- LiAuH2S2 (Pm): DFT (r2SCAN) mean distance between the lithium site and the 16 closest atoms 3.249 Å